Calculated properties

Task: estimate the DFT-PBEsol result for Al<sub>3</sub>Ga<sub>3</sub>Ni<sub>4</sub>V<sub>2</sub> (I4/mmm).
Answer: formation energy -0.4 eV/atom

Task: estimate the DFT-PBEsol result for H<sub>6</sub>IrRbSr (F-43m).
Answer: formation energy -0.5 eV/atom